Calculated properties

bare (110)-oriented tungsten surface, surface W atom (bonded to 10 W, and to N of the adsorbate; 0.1 Å above the adsorbate-free surface's top heavy atom) beside intact adsorbed HNMe2, coverage 0.88 per nm² by r2SCAN ΔSCF on r2SCAN+rVV10 geometries (remark: its lab check passed, but had no case like this) => EB(W 4f7/2) (EF = 0, calibrated to one experimental line) 31.33 eV, W 4f7/2 relative binding energy (substrate line set to zero) -0.06 eV, initial-state contribution to the W 4f7/2 core-level shift relative to the substrate peak 0.11 eV, core-hole screening contribution to the W 4f7/2 BE shift relative to the substrate signal -0.17 eV